Computed values

## Ta2NbWSe8 (space group P2/m)
PBE results
ρ_calc: 8.033 g cm⁻³
average nearest-neighbor distance: 2.553 angstrom
a: 5.843 angstrom
cell length b: 3.434 angstrom
unit cell dimension c: 13.09 angstrom
angle between the a and c axes of the conventional cell: 90.09 degrees

## TaNb2C3 (space group I4/mmm)
r2SCAN results
ρ_calc: 9.935 g cm⁻³
average nearest-neighbor distance: 2.223 angstrom
a: 3.164 angstrom
unit cell dimension c: 13.45 angstrom
⟨d⟩ from the C site to its 6 NNs: 2.239 angstrom